Pt₂Ti₂Mg (space group P4/mbm), (100) surface plane, 3.8 Å slab / r²SCAN+SOC / WF: 4.05 eV
SrHf3N4 (space group P63/mmc), neutral N interstitial, 48-atom cell, from the pure elements / DFT-HSE06 (remark: doubtful: it includes the strain energy of another functional's geometry) / defect formation energy: 2.17 eV
cobalt monoxide (CoO) (space group P6₃mc) / DFT-PBEsol (remark: not the ground state) / cell parameter a: 2.697 Å / lattice parameter c: 5.855 Å / density ρ: 6.749 g/cm³ / mean distance to the closest neighbouring atom: 1.857 Å / minimum atomic pair distance r_min: 1.857 Å; vs observed: CoO (NaCl structure, Fm-3m): density = 6.438 g/cm³
ZnSe (space group Pmmn), (010) surface, 18.4 Å film / DFT-HSE06 / ionization potential (IP): 6.21 eV; vs observed: ZnSe (F-43m): ionisation energy = 6.7 eV (sum of band gap and electron affinity)
BaPdZn2 (space group Cmcm) / DFT-PBEsol / softest optical mode frequency at q = 0 (negative if unstable): 47.72 cm^-1
VTi₅C₃N₃ (space group Pm), neutral vacancy on the Ti sublattice (v_Ti) (next to 1 C and 5 N), relative to the pure elements, supercell of 24 atoms / OFR2 (remark: doubtful: it includes the strain energy of another functional's geometry) / defect formation energy: 4.60 eV
Ru₂Sr₃LiO₉ (space group P-3), W on the Sr site (WSr) (site 1 of 2), 1/9 substitution / vdW-DF2 / electronic density of states near the Fermi level (within about 0.4 eV): 0.521 states/eV per atom
ZrHfS₂Te₂, atomically thin sheet / DFT-HSE06 / calculated maximum gap around the Fermi energy: 0.519 eV / calculated occupied-unoccupied gap: 0.519 eV